crystal & space group & case & functional & remark & result \\
\hline
ordered PbZr$_{0.5}$Ti$_{0.5}$O$_3$ & R3m & Fe at an interstitial site (Fe$_{\mathrm{i}}$) & HSE06 & this charge state isn't settled & nearest-neighbour Fe–O distance, charge state +6 1.79 Å \\
HfO2 & Pca21 & interstitial Fe & r2SCAN & - & nearest-neighbour Fe–O distance, charge state -2 1.89 Å \\
rutile (TiO$_2$) & - & Fe on the Ti site (Fe$_{\mathrm{Ti}}$) & DD-RSH-CAM & - & nearest-neighbour Fe–O distance, charge state -2 2.06 Å; Fe off-site displacement, q = -2 0.00 Å \\